First-principles data

compound & system & functional & quadrupole coupling eQVzz/h of ⁶⁹Ga [MHz] & field-gradient asymmetry η & net spin on the atom (in its Voronoi cell) [electrons] & net s spin on the atom (in its PAW sphere) [electrons] & net p spin on the atom (in its PAW sphere) [electrons] & net d spin on the atom (in its PAW sphere) [electrons] \\
\hline
hexagonal GaN & Mn$_\text{Ga}$–Ge$_\text{Ga}$ complex, charge 0, spin 5/2, about C1 symmetry, nucleus: Ga with 4 N at 1.91 to 1.96 Å, 3.18 Å from the atom with the most spin, the higher in isotropic coupling's size of 2 such & HSE06 & -9.47 & 0.20 & 0.007 & 0.002 & 0.002 & 0.002 \\